DFT results

Formula	Symmetry	System	Theory	Remark	Result
amorphous SiO2 with 4.1 Si-CH3 per nm²	-	surface Si atom (bonded to 2 O and 2 C; 1.8 Å below the surface's top heavy atom)	PBEsol ΔSCF on r2SCAN+rVV10 geometries	its lab check passed, but had no case like this; one small patch, and a learned potential made the glass	Si 2p3/2 binding energy (referenced to the vacuum level, calibrated to one measured line) 106.53 eV; Si 2p3/2 core-level shift with respect to the substrate line -1.30 eV
wurtzite beryllium oxide	P6₃mc	substitutional indium impurity at the beryllium site (In_Be), charge state -1	r2SCAN + T-matrix	not checked against measurements; the defect's scattering is probably a little low; a weak resonance can come from the cell's size	resonance frequency for phonon scattering 3.3 THz
gaseous BeCl⁻	-	singlet, anion of: beryllium monochloride	ωB97X-D3(BJ)	-	distance between Be and Cl 1.954 angstrom
BPSG with an atomic ratio B:P:Si = 3:2:14 (modeled as Si₂₈B₆P₄O₇₅)	-	reaction Si-O + H2O → Si-OH + H-O of one molecule with one Si-O bond, attack at Si 4-fold coordinated by O, leaving O linked to 1 P and 1 Si with a 137° bond angle, one 1.65 Å bond chosen for low product energy	rev-vdW-DF2 on r2SCAN+rVV10 geometries	barely checked against measurements; the glass is a bond-switching model; probably about 0.2 eV too low, to judge by coupled cluster on molecules	energy of the activated complex relative to the free gas and the bare glass 0.86 eV; ΔE‡ relative to the molecule's lowest minimum beside the bond 0.74 eV
gas-phase reaction MoOF4 + Si(NH2)4 → Mo(OSi(NH2)3)(NH2)F4	-	second reactant: a molecular model of an amino group; surface modeled: silicon nitride	transition-state theory with Eckart tunneling on ωB97M-V//ωB97X-D3(BJ) (ωB97X-V for some structures)	not checked against measurements; part of the path wasn't followed, so the barrier may be higher	log10 rate constant (cm3 molecule-1 s-1, 100 °C, high-P limit) -24.9; log10 rate constant (cm3 molecule-1 s-1, 200 °C, high-P limit) -22.8; log10 rate constant (cm3 molecule-1 s-1, 300 °C, high-P limit) -21.5; log10 rate constant (cm3 molecule-1 s-1, 400 °C, high-P limit) -20.5
SiMe3(NH2) adsorbed on hydroxylated α-Al2O3(0001), with 15.3 bridging OH per nm²	-	associative (non-dissociative) adsorption at 0.73 nm⁻²	ωB97M-V//r2SCAN+rVV10	not checked against measurements	adsorption energy E_ads (negative = exothermic) -0.71 eV
surface reaction Al(N(CH₃)₂)I2(ads) → Al(N(CH₃)₂)I(ads) + I(ads) on aluminum-terminated Al₃Ti(110)	-	-	rev-vdW-DF2	this method missed its lab check	energy barrier for the surface reaction from the adsorbed initial state 0.06 eV; transition-state energy relative to the gas-phase reactant -2.64 eV
gas-phase reaction TaCl(OH)4 → Ta(OH)4 + Cl	-	-	PBE0-D3(BJ)	-	reactant Ta-Cl distance to the leaving group 2.396 angstrom; sum of Wiberg-Mayer bond orders to the leaving ligand 0.75; relaxed force constant of the cleaved bond, before cleavage 152 N/m; Bader charge of the leaving ligand in the reactant -0.67 e; bond snapping energy (electronic, unrelaxed fragments) 485 kJ/mol
2×1-reconstructed Si(100) with both atoms of each dimer terminated by one H apiece	-	reaction Si-H* + Ru(C6H6)(chd) → Si-Ru(chd)(C6H6·H)* (Ru(C6H6)(chd) = (benzene)(1,3-cyclohexadiene)ruthenium), 1.18 nm² surface unit cell	HSE06-D3(BJ)//r2SCAN+rVV10	r2SCAN+rVV10 missed its lab check on barriers; a higher saddle may lie on the way; a lower path may exist; an unconfirmed saddle	reaction barrier from the adsorbed state 0.83 eV; transition-state level, with the zero of energy at the separated reactants 0.13 eV
Σ39 (752)[-111] symmetric tilt grain boundary in bcc W	-	-	RPBE	not checked against measurements	work of separation 4.20 J m⁻²
P on Se's site beside a vacancy of Se across the layer in free-standing monolayer 2H-WSe2	-	-	HSE	such sites, shapes and spins missed their lab check	overall spin moment when the charge is +1 0.0 μ_B; d_min(P–W) in charge state +1 2.28 angstrom; Bader charge on P (q = +1) -0.72 e; overall spin moment when the charge is 0 1 μ_B; d_min(P–W) in charge state 0 2.34 angstrom; Bader charge on P (q = 0) -0.66 e
pristine RuAl(110)	-	surface Al atom (bonded to 6 Ru and 4 Al, and to C of the adsorbate; level with the adsorbate-free surface's top heavy atom) beside intact adsorbed CH2, areal coverage of 1.00 per square nanometer	r2SCAN on r2SCAN+rVV10 geometries	-	ground-state q_Bader(Al) 1.92 e; atoms-in-molecules (AIM) charge on Al with the core vacancy present and its charge counted 0.63 e